First-principles data

Ti0.103Zr0.897S2 (P-3m1), random alloy | DFT-HSE06 | theoretical minimum direct band gap over the sampled k-points: 2.46 eV | theoretical bandgap bowing coefficient b: 0.47 eV
PdSSe (Pbca), disordered solid solution | DFT-HSE06 | theoretical minimum direct band gap over the sampled k-points: 1.49 eV | theoretical bandgap bowing coefficient b: -0.33 eV
PtSeS (P-3m1), disordered solid solution | DFT-HSE06 | theoretical minimum direct band gap over the sampled k-points: 1.31 eV